Simulation summary

Crystal & Symmetry & Method & Result \\
\hline
cubic Pb2ScTaO6 & Fm-3m & r2SCAN & ρ$_{calc}$ 9.10 g/cm3; cohesion energy 6.04 eV/atom \\
TlAuCl$_4$ (thallium tetrachloroaurate) & I4/mcm, No. 140 & r²SCAN+rVV10 & ρ$_{calc}$ 5.26 g/cm3; E$_{compound}$ − E$_{competing}$ phases 31 meV/atom; cohesion energy 2.67 eV/atom \\
TiSbTe2 & R-3m & r²SCAN+rVV10 & ρ$_{calc}$ 6.12 g/cm3; cohesion energy 3.77 eV/atom; total density of states (TDOS) at E$_F$ 0.418 per eV per atom \\
Li$_{11}$O$_2$Br$_7$ & I4/mmm, No. 139 & PBE & ρ$_{calc}$ 3.25 g/cm3; E$_{compound}$ − E$_{competing}$ phases 21 meV/atom; cohesion energy 3.31 eV/atom \\
cobalt aluminum chromium oxide Co$_3$Al$_3$Cr$_2$O$_{12}$ & R3, No. 146 & r²SCAN+U & ρ$_{calc}$ 5.22 g/cm3; E$_{compound}$ − E$_{competing}$ phases 47 meV/atom \\
KNiBrCl$_2$ & P4/mmm, No. 123 & r²SCAN+U+rVV10 & ρ$_{calc}$ 3.51 g/cm3; E$_{compound}$ − E$_{competing}$ phases 55 meV/atom \\
LaWN$_3$ (lanthanum tungsten nitride) & C2/c, No. 15 & r2SCAN & ρ$_{calc}$ 5.98 g/cm3; E$_{compound}$ − E$_{competing}$ phases 129 meV/atom; cohesion energy 6.34 eV/atom \\
calcium titanium iridium oxide Ca$_3$Ti$_2$Ir$_2$O$_{12}$ & P1, No. 1 & r²SCAN+rVV10 & ρ$_{calc}$ 6.00 g/cm3; E$_{compound}$ − E$_{competing}$ phases 62 meV/atom; cohesion energy 5.94 eV/atom; total density of states (TDOS) at E$_F$ 0.24 per eV per atom \\